| compound | system | theory | remark | result |
|---|---|---|---|---|
| bare r-TiO2(110) (r = rutile) | ligand transfer O* + SiF4 → O-SiF3* + F*, which hands F to a top Ti atom (originally bonded to 5 O), 1.15 nm² cell | transition-state theory on rev-vdW-DF2//r²SCAN+rVV10 | not checked against measurements; sensitive to the slab's thickness | base-10 logarithm of the forward rate per unoccupied site in s⁻¹, from the gas at 1 Torr, 150 °C 1.6; base-10 logarithm of the forward rate per unoccupied site in s⁻¹, from the gas at 1 Torr, 250 °C 1.6; base-10 logarithm of the forward rate per unoccupied site in s⁻¹, from the gas at 1 Torr, 350 °C 1.6; log10 k_ads→TS (s⁻¹) at 150 °C, adsorbed state as reactant 7.4; log10 k_ads→TS (s⁻¹) at 250 °C, adsorbed state as reactant 8.3; log10 k_ads→TS (s⁻¹) at 350 °C, adsorbed state as reactant 8.9 |
| Ge(111), with one H on each top Ge atom | etch step (*Ge)3GeCl + Cl2(g) → (*Ge)2GeCl2 + *GeCl (Cl2 breaking the Ge-Ge back bond), 1.25 nm² cell | transition-state theory on RPBE//r²SCAN+rVV10 | r2SCAN+rVV10 missed its lab check on barriers; a lower path may exist | log10 of the forward rate per vacant site (s⁻¹) from the gas at a reactant partial pressure of 1 Torr and 25 °C -14.5; log10 of the forward rate per vacant site (s⁻¹) from the gas at a reactant partial pressure of 1 Torr and 250 °C -7.1; log10 of the forward rate per vacant site (s⁻¹) from the gas at a reactant partial pressure of 1 Torr and 600 °C -3.1 |
| amorphous SiO2 with 1.4 free OH per nm² | etch step (*O)2SiF2 + Cl2(g) → (*O)SiClF2 + *OCl (Cl2 breaking the Si-O back bond; once the site has reacted with 1 HF), at the Si that starts bonded to F at 1.58, F at 1.58, O at 1.59 and O at 1.61 Å, whose 1.61 Å bond breaks, 1.45 nm² cell | transition-state theory on RPBE//r²SCAN+rVV10 | r2SCAN+rVV10 missed its lab check on barriers; a lower path may exist; one patch of a glass that a learned potential made; one site of one small amorphous model; other bonds change too; the surface is metastable, as it has a lower form | log10 of the forward rate per vacant site (s⁻¹) from the gas at a reactant partial pressure of 1 Torr and 25 °C -47.9; log10 of the forward rate per vacant site (s⁻¹) from the gas at a reactant partial pressure of 1 Torr and 250 °C -26.4; log10 of the forward rate per vacant site (s⁻¹) from the gas at a reactant partial pressure of 1 Torr and 600 °C -14.8 |
| Si(111) with one H on each top Si atom | etch step Br2(g) → Br (on a further H) + Br (on a further Si), with the surface's Si-Si and Si-H parted, which frees HBr, with the surface's Si-H formed (the first reaction of Br2 near the Si-Si back bond of (*Si)2SiBr2; once the site has reacted with 1 HBr), 1.15 nm² cell | transition-state theory on r²SCAN+rVV10 | this method missed its lab check on barriers; another bond may react more easily | base-10 logarithm of the forward rate per unoccupied site in s⁻¹, from the gas at 1 Torr, 25 °C -5.3; base-10 logarithm of the forward rate per unoccupied site in s⁻¹, from the gas at 1 Torr, 250 °C -2.2; base-10 logarithm of the forward rate per unoccupied site in s⁻¹, from the gas at 1 Torr, 600 °C -0.5; log10 k_ads→TS (s⁻¹) at 25 °C, adsorbed state as reactant -1.0; log10 k_ads→TS (s⁻¹) at 250 °C, adsorbed state as reactant 4.6; log10 k_ads→TS (s⁻¹) at 600 °C, adsorbed state as reactant 7.6 |
| NH2/NH-terminated β-Si3N4(0001) (6.0 and 6.0 nm⁻², respectively) | reaction N-H* + AlHMe2 → N-AlMe2* + H2 (first ligand exchange), 1.50 nm² cell | transition-state theory on HSE06-D3(BJ)//r²SCAN+rVV10 with a CCSD(T) cluster correction | r2SCAN+rVV10 missed its lab check on barriers | log10 of the gas-surface reaction rate per available site (s⁻¹) at a reactant partial pressure of 1 Torr and 400 °C 1.9; log10 surface reaction rate constant (s⁻¹, from the adsorbed state, 100 °C) -3.9; log10 surface reaction rate constant (s⁻¹, from the adsorbed state, 200 °C) -0.4; log10 surface reaction rate constant (s⁻¹, from the adsorbed state, 300 °C) 1.9; log10 surface reaction rate constant (s⁻¹, from the adsorbed state, 400 °C) 3.6 |
| diamond(111) surface with a full monolayer of H, one per top C atom | etch step (*C)3CH + HCl(g) → (*C)3CCl + H2(g) (HCl replacing H), 0.88 nm² cell | transition-state theory on rev-vdW-DF2//r²SCAN+rVV10 | r2SCAN+rVV10 missed its lab check on barriers; the saddle may be that of another motion | log10 of the forward rate per vacant site (s⁻¹) from the gas at a reactant partial pressure of 1 Torr and 25 °C -36.0; log10 of the forward rate per vacant site (s⁻¹) from the gas at a reactant partial pressure of 1 Torr and 250 °C -18.5; log10 of the forward rate per vacant site (s⁻¹) from the gas at a reactant partial pressure of 1 Torr and 600 °C -8.8; log10 of the elementary-step rate constant in s⁻¹ from the adsorbed state at T = 25 °C -29.9 |
| bare InP(110) | reaction CBr4(g) → CBr3* + Br* (dissociative adsorption; CBr3 goes to the P atom and Br to the In atom) at two top atoms that face each other across a trough (bare In and bare P), 1.47 nm² cell | transition-state theory on HSE06-D3(BJ)//r²SCAN+rVV10 | r2SCAN+rVV10 missed its lab check on barriers; this method's largest rise lies between other states | log10 of the rate in s⁻¹ per unoccupied site for gas-phase reactant at 1 Torr crossing the barrier at 400 °C 3.8; log10 of the rate in s⁻¹ per unoccupied site for gas-phase reactant at 1 Torr crossing the barrier at 550 °C 3.6; log10 of the rate in s⁻¹ per unoccupied site for gas-phase reactant at 1 Torr crossing the barrier at 700 °C 3.5; log10 k_ads→TS (k in s⁻¹) at 400 °C 9.3; log10 k_ads→TS (k in s⁻¹) at 550 °C 10.1; log10 k_ads→TS (k in s⁻¹) at 700 °C 10.7 |
| clean InN(0001) with a 2×2 In-adatom reconstruction | reaction C3H8(g) → CH(CH3)2* + H* (dissociative adsorption; CH(CH3)2 goes to the In adatom and H to the In rest atom) at an adatom and the nearest rest atom (bare In and bare In), 1.30 nm² cell | transition-state theory on RPBE//r²SCAN+rVV10 | r2SCAN+rVV10 missed its lab check on barriers; its electronic state is in doubt; the path was followed in a higher electronic state | log10 of the rate in s⁻¹ per unoccupied site for gas-phase reactant at 1 Torr crossing the barrier at 400 °C -12.9; log10 of the rate in s⁻¹ per unoccupied site for gas-phase reactant at 1 Torr crossing the barrier at 550 °C -10.1; log10 of the rate in s⁻¹ per unoccupied site for gas-phase reactant at 1 Torr crossing the barrier at 700 °C -8.2 |
| ZrF4(100) in the β phase | ligand transfer F* + B(CH3)3 → CH3* + BF(CH3)2, which hands CH3 to a top Zr atom (originally bonded to 6 F), 1.54 nm² cell | transition-state theory on RPBE//r²SCAN+rVV10 | r2SCAN+rVV10 missed its lab check on barriers; a lower path may exist | base-10 logarithm of the forward rate per unoccupied site in s⁻¹, from the gas at 1 Torr, 150 °C -18.0; base-10 logarithm of the forward rate per unoccupied site in s⁻¹, from the gas at 1 Torr, 250 °C -14.7; base-10 logarithm of the forward rate per unoccupied site in s⁻¹, from the gas at 1 Torr, 350 °C -12.4 |
| bare AlAs (110) surface | reaction As(CH3)3(g) → As(CH3)2* + CH3* (dissociative adsorption; As(CH3)2 goes to the As atom and CH3 to the Al atom) at two bonded surface atoms (bare Al and bare As), 1.36 nm² cell | transition-state theory on HSE06-D3(BJ)//r²SCAN+rVV10 | r2SCAN+rVV10 missed its lab check on barriers | log10 of the gas-surface reaction rate per available site (s⁻¹) at a reactant partial pressure of 1 Torr and 400 °C -3.7; log10 of the gas-surface reaction rate per available site (s⁻¹) at a reactant partial pressure of 1 Torr and 550 °C -2.8; log10 of the gas-surface reaction rate per available site (s⁻¹) at a reactant partial pressure of 1 Torr and 700 °C -2.1; log10 surface reaction rate constant (s⁻¹, from the adsorbed state, 400 °C) -2.9; log10 surface reaction rate constant (s⁻¹, from the adsorbed state, 550 °C) 0.0; log10 surface reaction rate constant (s⁻¹, from the adsorbed state, 700 °C) 2.1 |
| fluorinated α-Al2O3 (0001) surface with an F coverage of 10.2 nm⁻² | ligand transfer F* + BCl3 → Cl* + BFCl2, which hands Cl to a top Al atom (originally bonded to 2 O and 2 F; already with 1 Cl in place of as many F), 1.37 nm² cell | transition-state theory on r²SCAN+rVV10 | this method missed its lab check on barriers; a lower path may exist; the saddle may be that of another motion; the starting surface has a lower form | base-10 logarithm of the forward rate per unoccupied site in s⁻¹, from the gas at 1 Torr, 150 °C -23.7; base-10 logarithm of the forward rate per unoccupied site in s⁻¹, from the gas at 1 Torr, 250 °C -19.1; base-10 logarithm of the forward rate per unoccupied site in s⁻¹, from the gas at 1 Torr, 350 °C -15.9; log10 k_ads→TS (s⁻¹) at 150 °C, adsorbed state as reactant -16.9; log10 k_ads→TS (s⁻¹) at 250 °C, adsorbed state as reactant -11.3; log10 k_ads→TS (s⁻¹) at 350 °C, adsorbed state as reactant -7.5 |
| bare GeO2 rutile (110) | etch step *GeCl2 + HCl(g) → *GeCl2-Cl + H (on 1 O) (HCl splitting its H-Cl bond; once the site has reacted with 2 HCl), 1.07 nm² cell | transition-state theory on rev-vdW-DF2//r²SCAN+rVV10 | not checked against measurements; sensitive to the slab's thickness | log10 of the forward rate per vacant site (s⁻¹) from the gas at a reactant partial pressure of 1 Torr and 25 °C -7.0; log10 of the forward rate per vacant site (s⁻¹) from the gas at a reactant partial pressure of 1 Torr and 250 °C -3.0; log10 of the forward rate per vacant site (s⁻¹) from the gas at a reactant partial pressure of 1 Torr and 600 °C -0.8; log10 of the elementary-step rate constant in s⁻¹ from the adsorbed state at T = 25 °C -4.7; log10 of the elementary-step rate constant in s⁻¹ from the adsorbed state at T = 250 °C 2.4; log10 of the elementary-step rate constant in s⁻¹ from the adsorbed state at T = 600 °C 6.1 |
| clean Ge(001)-2×1 | reaction SbH3(g) → SbH2* + H* (dissociative adsorption; SbH2 goes to the Ge atom and H to the Sn atom) at the two atoms of one dimer (bare Ge and bare Sn), 2.56 nm² cell | transition-state theory on rev-vdW-DF2//r²SCAN+rVV10 | r2SCAN+rVV10 missed its lab check on barriers; a barrierless path may exist; a lower path may exist | log10 of the rate in s⁻¹ per unoccupied site for gas-phase reactant at 1 Torr crossing the barrier at 300 °C 0.9; log10 of the rate in s⁻¹ per unoccupied site for gas-phase reactant at 1 Torr crossing the barrier at 400 °C 1.1; log10 of the rate in s⁻¹ per unoccupied site for gas-phase reactant at 1 Torr crossing the barrier at 500 °C 1.2; log10 k_ads→TS (k in s⁻¹) at 300 °C 6.2; log10 k_ads→TS (k in s⁻¹) at 400 °C 7.1; log10 k_ads→TS (k in s⁻¹) at 500 °C 7.8 |
| clean AlN(10-10) | reaction GeH4(g) → GeH3* + H* (dissociative adsorption; GeH3 goes to the N atom and H to the Al atom) at two bonded surface atoms (bare Al and bare N), 1.23 nm² cell | transition-state theory on HSE06-D3(BJ)//r²SCAN+rVV10 | r2SCAN+rVV10 missed its lab check on barriers | log10 of the rate in s⁻¹ per unoccupied site for gas-phase reactant at 1 Torr crossing the barrier at 1100 °C 4.0; log10 of the rate in s⁻¹ per unoccupied site for gas-phase reactant at 1 Torr crossing the barrier at 1350 °C 3.9; log10 of the rate in s⁻¹ per unoccupied site for gas-phase reactant at 1 Torr crossing the barrier at 1600 °C 3.9; log10 k_ads→TS (k in s⁻¹) at 1100 °C 11.0; log10 k_ads→TS (k in s⁻¹) at 1350 °C 11.2; log10 k_ads→TS (k in s⁻¹) at 1600 °C 11.3 |
| GaAs (110) surface, OH:Ga = 1:1 and H:As = 1:1 in the top layer, OH on Ga and H on As | reaction O-H* + InMe3 → O-InMe2* + CH4 (first ligand exchange), 1.35 nm² cell | transition-state theory on RPBE//r²SCAN+rVV10 | r2SCAN+rVV10 missed its lab check on barriers | log10 of the rate in s⁻¹ per unoccupied site for gas-phase reactant at 1 Torr crossing the barrier at 100 °C -10.5; log10 of the rate in s⁻¹ per unoccupied site for gas-phase reactant at 1 Torr crossing the barrier at 200 °C -8.6; log10 of the rate in s⁻¹ per unoccupied site for gas-phase reactant at 1 Torr crossing the barrier at 300 °C -7.3; log10 of the rate in s⁻¹ per unoccupied site for gas-phase reactant at 1 Torr crossing the barrier at 400 °C -6.4 |
| Cl-terminated Si0.5Ge0.5(100)-(2×1) with one Cl per dimer atom | etch step Cl2(g) → Cl (held as an anion, near the surface but with no covalent bond to it) + Cl (on a further Ge and a further Si), with the surface's Ge-Si parted (the first reaction of Cl2 near the Si-Ge back bond of (*Ge)2(*GeCl)SiCl), near the site: one Ge that starts bonded to Si at 2.38, Ge at 2.44, Ge at 2.44 and Ge at 2.45 Å, 1.22 nm² cell | transition-state theory on rev-vdW-DF2//r²SCAN+rVV10 | r2SCAN+rVV10 missed its lab check on barriers; another bond may react more easily; one random arrangement of the alloy | log10 of the forward rate per vacant site (s⁻¹) from the gas at a reactant partial pressure of 1 Torr and 25 °C -1.7; log10 of the forward rate per vacant site (s⁻¹) from the gas at a reactant partial pressure of 1 Torr and 250 °C 0.0; log10 of the forward rate per vacant site (s⁻¹) from the gas at a reactant partial pressure of 1 Torr and 600 °C 1.1; log10 of the elementary-step rate constant in s⁻¹ from the adsorbed state at T = 25 °C 4.7; log10 of the elementary-step rate constant in s⁻¹ from the adsorbed state at T = 250 °C 7.7 |